Task: estimate the HISS result for V_O + S near the interface of a-Al2O3 on a-InGa3Zn2O8 (0.3 Å from interface 1 on the amorphous InGa3Zn2O8 side) (remark: one site in one model; not checked against measurements).
Answer: Eb(S) at constant q = 0 (vs. free S atom, Eb > 0 means bound) 3.54 eV and energy gain on capture of a free S atom (positive if bound), Fermi level at the a-InGa3Zn2O8 conduction band minimum 3.54 eV

Task: estimate the HISS result for an O vacancy with added S near the interface of amorphous Al2O3 on amorphous InGaZnO4 (2.4 Å into the amorphous InGaZnO4 from interface 1) (remark: one site in one model; a nearby site is lower; a lower state of another sort isn't counted; a lower structure may be missing; includes a wider rearrangement of the stack; not checked against measurements).
Answer: Eb(S) at constant q = +2 (vs. free S atom, Eb > 0 means bound) 3.01 eV, binding energy with respect to atomic S (positive = exothermic binding) at EF = EV of amorphous InGaZnO4 7.59 eV and energy required to remove the S atom to a free atom, with the Fermi level at midgap of amorphous InGaZnO4 4.04 eV

Task: estimate the hybrid DFT (HSE06) result for an O vacancy with added S near the interface of amorphous Al2O3 on amorphous In3GaZn2O8 (0.4 Å into the amorphous In3GaZn2O8 from interface 1) (remark: one site in one model; a lower structure may be missing; not checked against measurements).
Answer: energy gain on capture of a free S atom (positive if bound), Fermi level at the a-In3GaZn2O8 conduction band minimum 2.58 eV

Q: What does hybrid DFT (HSE06) give for model 2 of the a-SiO2/a-InGaZnO4 interface with a nearby O vacancy and added S (6.6 Å from interface 1 on the amorphous InGaZnO4 side) (remark: one site in one model; a nearby site is lower; a lower state of another sort isn't counted; a lower structure may be missing; not checked against measurements)?
A: The Eb(S) at constant q = +2 (vs. free S atom, Eb > 0 means bound) is 3.74 eV, the binding energy with respect to atomic S (positive = exothermic binding) at EF = EV of amorphous InGaZnO4 is 3.74 eV and the energy required to remove the S atom to a free atom, with the Fermi level at midgap of amorphous InGaZnO4 is 3.74 eV.